DFT results

We ran r²SCAN+rVV10 with HSE06 band edges on the Sr₃P₄(100) (Fdd2)/Bi₄Si₃O₁₂(110) (I4̄3d) heterojunction and found that its valence band step from Bi₄Si₃O₁₂ to Sr₃P₄ is 2.54 eV and its conduction band step from Bi₄Si₃O₁₂ to Sr₃P₄ is -0.792 eV.

When the Lu₂O₃(110) (Ia3̄)/Gd₂O₃(110) (Ia3̄) heterojunction is calculated with r²SCAN+rVV10 with HSE06 band edges (remark: 4f levels left out), the valence band step from Gd₂O₃ to Lu₂O₃ is -0.0136 eV and the conduction band step from Gd₂O₃ to Lu₂O₃ is 0.311 eV.

When R-3m SmSI(0001) on F-43m BAs(111)B is calculated with r²SCAN+rVV10 with HSE06 band edges (remark: 4f levels left out), the valence band step from BAs to SmSI is -1.10 eV and the conduction band step from BAs to SmSI is 0.317 eV.

When the MgF₂(101) (P4₂/mnm)/PtF₄(010) (Fdd2) heterojunction is calculated with r²SCAN+rVV10 with HSE06 band edges, the valence band step from PtF₄ to MgF₂ is -2.52 eV and the conduction band step from PtF₄ to MgF₂ is 3.81 eV.

We ran r²SCAN+rVV10 with HSE06 band edges on the NaYS₂(0001) (R3̄m)/CaF₂(111) (Fm3̄m) heterojunction and found that its valence band step from CaF₂ to NaYS₂ is 5.11 eV and its conduction band step from CaF₂ to NaYS₂ is -1.20 eV.

When the Cu₃TaSe₄(110) (P4̄3m)/FeS₂(100) (Pa3̄) heterojunction, coincidence cell 2 is calculated with r²SCAN+rVV10 with HSE06 band edges, the valence band step from FeS₂ to Cu₃TaSe₄ is 0.895 eV and the conduction band step from FeS₂ to Cu₃TaSe₄ is 1.05 eV.

When the Gd₂Ti₂O₇(110) (Fd3̄m)/Cu₂SiS₃(010) (Cc) heterojunction is calculated with r²SCAN+rVV10 with HSE06 band edges (remark: 4f levels left out), the valence band step from Cu₂SiS₃ to Gd₂Ti₂O₇ is -2.65 eV and the conduction band step from Cu₂SiS₃ to Gd₂Ti₂O₇ is -0.669 eV.

We ran r²SCAN+rVV10 with HSE06 band edges on the Si(100) (Fd3̄m)/NaCl(100) (Fm3̄m) heterojunction, coincidence cell 2 and found that its valence band step from NaCl to Si is 3.57 eV and its conduction band step from NaCl to Si is -2.00 eV.